alpha-GaN, Coᵢ center, charge +1, spin 1, about C3v symmetry, nucleus: N with 4 Ga at 1.96 to 2.00 Å, 2.41 Å from the atom with the most spin, mean of 3 alike / DD-PBE0 on HSE06 geometries / ¹⁴N Fermi contact hyperfine constant 9.35 MHz / b(¹⁴N) in A∥ = a + 2b 1.20 MHz / CQ(¹⁴N) -0.44 MHz / atomic spin population (Voronoi partitioning) 0.035 electrons
Ga₂O₃ (amorphous), O atom (bonded to 3 Ga; 2.36 Å from the defect) at an O vacancy holding two H (charge 0; as two H on metals; the missing O was bonded to 3 Ga; nearest metals Ga at 1.8 Å, Ga at 1.8 Å, Ga at 2.5 Å, Ga at 3.1 Å and Ga at 3.5 Å) / r2SCAN (remark: not checked against measurements; a learned potential made the glass; with the core hole its sign may differ) / initial-state oxygen 1s core-electron binding energy minus its mean value in the film without defects 0.31 eV / change in the atom's initial-state O 1s binding energy on introducing the defect 0.33 eV
M-phase (P21/c) HfO₂ (001) film with 6 layers of metal ions and vacuum on both sides, clean film held at +1.5% biaxial lattice strain / r2SCAN+rVV10 (remark: not checked against measurements) / mean cation q_Bader (cation layer 1 from the surface, two-face average) 2.59 e / mean cation q_Bader (cation layer 2 from the surface, two-face average) 2.65 e / mean cation q_Bader (cation layer 3 from the surface, two-face average) 2.66 e
hydroxyl-terminated wurtzite ZnO(0001) with bridging OH at a surface density of 5.6 nm⁻², N atom (in C6H18HfN3; bonded to 2 C and Hf, and to Zn of the surface; one of 2 alike) of the adsorbed product of the step O-H* + Hf(NMe2)4 → O-Hf(NMe2)3* + HNMe2, 0.92 nm⁻² coverage / r2SCAN on r2SCAN+rVV10 geometries (remark: the slab has an unscreened polarization field; the product may have lower forms) / Bader effective charge of nitrogen in the ground state -1.23 e / final-state partial charge on N from Bader analysis, including the charge of the core hole -1.18 e / gain in QTAIM electron population of the adsorbate due to the core hole (exaggerates the charge transfer) 0.24 / CLS_max − CLS_min for N 1s over like atoms (initial state) 0.34 eV
4H-SiC, Tiᵢ center, μ_tot(q = +2) = 2 μB, μ_tot(q = +1) = 3 μB / DD-r2SCAN (remark: such values missed their lab check) / energy released on relaxing charge state +2 from the equilibrium geometry of charge state +1 to its own 0.37 eV / electron–phonon coupling strength (Huang–Rhys factor) in charge state +2, from the geometry of charge state +1 5.2 / effective phonon energy at charge +2, +2/+1 configuration coordinate 62 meV / energy released on relaxing charge state +1 from the equilibrium geometry of charge state +2 to its own 0.34 eV / electron–phonon coupling strength (Huang–Rhys factor) in charge state +1, from the geometry of charge state +2 4.9 / effective phonon energy at charge +1, +2/+1 configuration coordinate 61 meV
clean molybdenum (110) surface, ordered monolayer of the thiol C8H18S (R-SH → RS* + ½ H2, R = octyl), Γ = 4.09 molecules nm⁻², 2/cell / optB88-vdW on rev-vdW-DF2 geometries (remark: not checked against measurements; noisy by about 0.05 eV) / WF of the uncoated surface 4.85 eV
Al on Ru's site in a stack of amorphous HfO2 between Ru(0001) electrodes, at interface 1 in the electrode's terminating plane, bound to 1 Hf + 9 Ru, defect density 10.5×10¹³ per cm² / LAK (remark: one site in one model; only its sign was checked against measurements) / shift of the metal/oxide barrier for electrons (positive toward higher effective work function) -0.06 eV
reaction HfClBr(g) + e⁻ → HfCl⁺(g) + Br⁻(g) + e⁻ / r2SCAN-D4//ωB97X-D3(BJ) (remark: not checked against measurements) / Eth (thermochemical, 0 K) 8.24 eV